Task: estimate the r2SCAN+rVV10 result for C22H18N4O2S2 (space group P-1).
Answer: enthalpy of formation -0.10 eV per atom

Q: What does r2SCAN+rVV10 give for LaAuTeS (space group Pbcm)?
A: The distance to the convex hull is 59 meV per atom, the cohesive energy of the solid is 4.83 eV per atom, the theoretical density is 8.19 g/cm3 and the formation enthalpy with spin-orbit coupling is -1.418 eV per atom.

Q: What does r2SCAN+U+rVV10 give for the cerium vanadium bromide CeVBr₆ (space group C2/m)?
A: The atomic volume is 30.6 Å3/atom.

Q: What does r²SCAN give for Mg₄Sb₂N (space group I4/mmm)?
A: The perceptual lightness L* is 55, the CIELAB red-green coordinate a* is -1, the CIE 1976 b* coordinate is -14 and the metric chroma C*ab is 14.